Calculated properties

Within DFT (r2SCAN), monoclinic FeGeS in P21/c is found to have an electron density of states mass of 2.7 m_e, an effective density of conduction states at 300 K of 1.1e+20 per cm³, a distance to the next conduction band of 0.25 eV, a hole mass of 3.0 m_e, a hole density of states mass of 8.2 m_e and an effective density of valence states at 300 K of 5.9e+20 per cm³.

Experimentally, Tm2O3 (Ia-3) has a bulk modulus of 130 GPa (293 K). Within DFT (r2SCAN), cubic Tm2O3 (remark: 4f levels left out) is found to have a gap slope with pressure of 26.9 meV/GPa, a calculated gap slope with log volume of -4.47 eV, a calculated least direct gap slope with log volume of -4.63 eV and a hydrostatic bulk modulus of 166 GPa.